formula; space group; functional; electrons per atom (filled shells, Te 5p); band centre from the Fermi level (filled shells, Te 5p) [eV]
NiHf₈Te₆; Pmmn; r²SCAN; 4.3; -3.83